Within PBEsol on HSE06 geometries, In on Hf's site next to Zr on Hf's site in monoclinic HfO2 (space group P21/c) (charge 0, spin 1/2, about C1 symmetry, nucleus: O with 2 Hf at 2.07 to 2.11 Å, 1 O at 2.33 Å and 1 In at 2.49 Å, with the most spin) is found to have an isotropic ¹⁷O hyperfine coupling a of -26.6 MHz, an axial ¹⁷O hyperfine coupling b (A∥ = a + 2b) of -72.0 MHz, a quadrupole coupling eQVzz/h of ¹⁷O of -8.38 MHz and a net spin on the atom (in its Voronoi cell) of 0.475 electrons.

Within PBEsol on HSE06 geometries, a Sr–vacancy defect pair (Sr_Zr–v_O) in monoclinic ZrO2 (charge -1, spin 1/2, on the O site with 3 Zr at a mean 2.09 Å, about C1 symmetry, nucleus: O with 4 Zr at 2.10 to 2.28 Å, 5.54 Å from the atom with the most spin) is found to have an isotropic ¹⁷O hyperfine coupling a of -7.27 MHz, an axial ¹⁷O hyperfine coupling b (A∥ = a + 2b) of -1.54 MHz, a quadrupole coupling eQVzz/h of ¹⁷O of -0.73 MHz and a net spin on the atom (in its Voronoi cell) of 0.011 electrons.